First-principles data

| Formula | Symmetry | Case | Functional | Calculated Eg [eV] |
|---|---|---|---|---|
| Ti2MoGe2Si4(001) | C222 | 6.5 Å film | GGA-PBEsol | 0.00 |